First-principles data

1. triclinic ZnAgF5 in P-1: DFT (r2SCAN) ΔE(VB1–VB2) 0.29 eV
2. monoclinic KAuN4O12 in P21/c: DFT (r2SCAN) ΔE(VB1–VB2) 0.00 eV
3. tetragonal NaSbBr2Cl4 in P42/m: r2SCAN+rVV10 ΔE(VB1–VB2) 0.00 eV
4. monoclinic BiSm2Cs3Te6 in C2/m: r2SCAN+rVV10 ΔE(VB1–VB2) 0.00 eV
5. Sr2AuSb in Fm-3m: r2SCAN+rVV10 ΔE(VB1–VB2) 1.02 eV
6. tetragonal Hg2Fr3Cl7 in I4/mmm: r2SCAN+rVV10 ΔE(VB1–VB2) 0.00 eV
7. orthorhombic SrK4Si3O9 in Ama2: DFT (r2SCAN) ΔE(VB1–VB2) 0.00 eV
8. monoclinic P2Se in Cm: r2SCAN+rVV10 ΔE(VB1–VB2) 0.83 eV
9. triclinic K2B10O14(OH)4·H2O in P-1: DFT (r2SCAN) ΔE(VB1–VB2) 0.00 eV
10. tetragonal Ca2Cs3I7 in I4/mmm: r2SCAN+rVV10 ΔE(VB1–VB2) 0.00 eV
11. monoclinic C8H5MnO3 in P21/c: r2SCAN+rVV10 ΔE(VB1–VB2) 0.00 eV
12. orthorhombic NH4BF4: r2SCAN+rVV10 ΔE(VB1–VB2) 0.00 eV